Within r2SCAN, an H atom (neighbours Zn at 1.69 Å (which has 3 O), Zn at 1.69 Å (3 O); nearest O at 2.68 and 2.79 Å) at an O vacancy holding one H (charge 0; as H on metal; the missing O was bonded to 2 Ga and 2 Zn; nearest metals Zn at 1.9 Å, Zn at 2.0 Å, Ga at 2.4 Å, Ga at 2.4 Å and Zn at 3.1 Å) in amorphous Ga-Zn-O with Ga:Zn = 1:1 (remark: a learned potential made the glass; this form is never the stable one in HSE06) is found to have a site-projected s spin magnetisation (PAW sphere) of 0.003 electrons.
A Zn atom (neighbours O at 1.91, 1.95 and 1.96 Å; nearest metal Zn at 2.84 Å; 2.03 Å from the defect) at an O vacancy (charge +1; the missing O was bonded to 1 In and 3 Zn; nearest metals Zn at 1.9 Å, Zn at 2.0 Å, Zn at 2.1 Å, In at 2.2 Å and Zn at 3.1 Å) in amorphous In-Zn-O with In:Zn = 1:3 was studied in LAK on r²SCAN geometries (remark: a learned potential made the glass; it may ionize in a larger cell; this form is never the stable one in HSE06), where its site-projected s spin magnetisation (PAW sphere) equals 0.012 electrons, its p-orbital spin population in the atom's PAW sphere equals 0.024 electrons and its d-projected spin population within the atomic PAW sphere equals 0.013 electrons.